IrCl adsorbed on an IrSi(011) slab (axes b < a < c), Si-terminated and precovered with 2.5 Cl per nm², lateral cell area: 1.57 nm² by rev-vdW-DF2 -> nearest surface Si distance from adsorbate Ir 2.26 Å, nearest-neighbour distance from adsorbate Ir to surface Ir 2.62 Å, Ir–Cl bond length in the adsorbate 2.25 Å